Simulation summary

We ran GAM on Ba2TiRuO6 (No. 123) (P4/mmm ordering, 67% unlike pairs) (remark: doubtful: it includes the strain energy of another functional's geometry) and found that its relative energy vs. Fm-3m ordering is 20.19 meV per atom.

We ran PET-OMAD-S (machine-learned potential) on Y4SnAsS2 (P2/m) and found that its lowest optical-branch frequency at the BZ center (negative for an imaginary mode) is 76.01 cm^-1.

When ZnTiF6 (zinc hexafluorotitanate) (No. 225) (under 16 GPa pressure) is calculated with PBEsol, the V/N is 13 Å3/atom.

We ran SevenNet-0 (machine-learned potential) on Zr2AgNi3In2 (No. 115) (remark: doubtful: it relaxed to a cell whose proportions differ from the given one's by over 8%; without LO-TO splitting) and found that its highest optical phonon frequency at Γ is 195 cm^-1.

We ran PBEsol on Ti2Ir2In (No. 127) and found that its E_f is -0.7 eV/atom.

When Sr2NiH4 (I4/mmm) is calculated with r2SCAN, the E_f is -0.4 eV/atom.

When CeRuSbO (P4/nmm) (on the lattice of CeRuAsO) is calculated with HSE06, the calculated E_gap is 0.0 eV.

When NbMoIr6 (No. 187) is calculated with LDA (remark: doubtful: it includes the strain energy of another functional's geometry), the E_f is -0.5 eV/atom.

When Ge3H10Cl2N2O4 (No. 2) is calculated with MACE-MPA-0+D3(BJ) (machine-learned potential) (remark: without LO-TO splitting), the highest optical phonon frequency at Γ is 3306 cm^-1.

When Zn3Sb2 (trizinc diantimonide) (No. 12) ((010) plane strained biaxially by +2.4%, remaining dimensions unchanged) is calculated with LDA, the calculated E_gap is 0.0 eV.

When CaTiSiGeO7 (P1) is calculated with vdW-DF2, the mh* (harmonic average over directions) is 2.519 m_0.

We ran r2SCAN on Sc6In2BN (No. 123) and found that its V/N is 19 Å3/atom.